thermal ALD of Ir on Ir(211) from IrF6, then SiH4 (doses: 10 Pa for 2 s then 100 Pa for 10 s, with 5 s purges) was studied in a mean-field microkinetic model on optB88-vdW//rev-vdW-DF2 (worse than guessing on published processes) (remark: this model missed its lab check; every site acts as a step edge in the model; some by-products' volatility is assumed), where its highest temperature of the ALD window, scanned from 50 to 400 °C equals 200 °C. the reaction Ru(CH2CHCHCH2)(CO)3* + O* → Ru(CH2CHCHCH)(CO)3* + OH* on the Ru(0001) surface was studied in r²SCAN+rVV10//rev-vdW-DF2 (remark: the same calculation in rev-vdW-DF2 missed its lab check; a much lower path may exist), where its activation energy relative to the separately adsorbed reactants equals 2.83 eV. the splitting of a free MoO2FCl molecule into neutral MoO2F and Cl fragments was studied in CCSD(T)//ωB97X-D3(BJ) (remark: not checked against measurements; some of this molecule's thresholds have a large triples correction), where its energy required to break the bond at T = 0 K equals 4.23 eV. Within r²SCAN, an O atom (bonded to 3 In and 1 Zn; to 2 In and 1 Zn without the defect; 3.61 Å from the defect) at interstitial H (charge -1; as a hydroxyl; nearest metals Ga at 2.4 Å, In at 2.7 Å, In at 2.7 Å, In at 2.8 Å and In at 2.8 Å) in non-crystalline In–Ga–Zn oxide with [In]:[Ga]:[Zn] = 2:1:1 (remark: not checked against measurements; a learned potential made the glass; metals trap two of the electrons, and in HSE06 such forms are almost never as stable as charge +1; without the cell's charged background, about 0.2 eV higher per unit of positive charge; with the core hole its sign may differ) is found to have an initial-state contribution to the O 1s binding energy shift from the average over O atoms in the defect-free film of -0.31 eV and an O 1s binding energy shift without final-state effects, relative to the same atom in the absence of the defect of -0.09 eV. Aniline adsorbed on amorphous SiO2 dried to 1.4 free OH per nm², with strained Si atoms exposed (1.45 nm² surface unit cell) was studied in r²SCAN+rVV10 (remark: not checked against measurements; one patch of a glass that a learned potential made; the slab has a lower form), where its energy change on adsorption of the intact molecule (negative if bound) equals -1.78 eV. an isolated pair of neutral Ge and Re atoms (lowest electronic state found, relative to the separate atoms) was studied in scalar-relativistic ωB97M-V (remark: not checked against measurements), where its V(r = 0.8 Å) equals 476.4 eV and its V(r = 0.9 Å) equals 289.6 eV. Within harmonic transition-state theory on RPBE//rev-vdW-DF2, *Si2H6 → *SiH3SiH2 + *H on NiSi2(111) (Si-terminated) (remark: the reactant is unbound in this method, so this means little) is found to have a decadic logarithm of the forward rate coefficient in s⁻¹ at 200 °C of 5.7, a decadic logarithm of the forward rate coefficient in s⁻¹ at 300 °C of 6.8 and a decadic logarithm of the forward rate coefficient in s⁻¹ at 400 °C of 7.6. Within HSE, Al on Sc's site in cubic Sc2O3 (Ia-3) (in its lowest form at each charge) (remark: not checked against measurements) is found to have an Ω_rel for q = +1 with EF at the valence-band maximum of -6.0 Å^3 and a charge-state +1 relaxation volume, Fermi level pinned to the conduction band edge of -4.7 Å^3. Within RPBE//r²SCAN+rVV10, the reaction Et2S2 → C2H5S* + C2H5S* (Et2S2 = diethyl disulfide) on bare Cu(111) (0.88 nm² cell) (remark: r2SCAN+rVV10 missed its lab check on barriers; crowded by its periodic images) is found to have a barrier height measured from the adsorbed state of 0.27 eV and a ΔE‡ relative to the separated reactants of 0.56 eV. the gas-phase ion-pair formation e⁻ + IrI(CO)2 → IrI(CO)⁻ + CO⁺ + e⁻ was studied in r²SCAN-D4//ωB97X-D3(BJ) (remark: not checked against measurements), where its thermochemical threshold at 0 K equals 13.41 eV. Within r²SCAN, a Zn atom (bonded to 4 O; 2.92 Å from the defect) at an O vacancy (charge 0; the missing O was bonded to 1 In, 1 Ga and 2 Zn; nearest metals Zn at 1.7 Å, Ga at 1.8 Å, Zn at 2.3 Å, In at 2.4 Å and Zn at 2.9 Å) in amorphous InGaZnO4 (cooled at 3 K/ps) (remark: not checked against measurements; a learned potential made the glass; with the core hole its sign may differ) is found to have an initial-state contribution to the Zn 1s binding energy shift from the average over Zn atoms in the defect-free film of 0.39 eV and a Zn 1s binding energy shift without final-state effects, relative to the same atom in the absence of the defect of 0.17 eV. N(O) in hafnium silicate (I4_1/amd) (charge +2, spin 1/2, about C1 symmetry, nucleus: Hf with 8 O at 2.03 to 2.49 Å, 3.4 Å from the atom with the most spin) was studied in DD-PBE0 on HSE06 geometries (remark: a lower, rearranged state exists; the isotropic part lacks core polarization), where its Hf-177 isotropic HFCC equals 5.34 MHz and its b(¹⁷⁷Hf) in A∥ = a + 2b equals 1.01 MHz.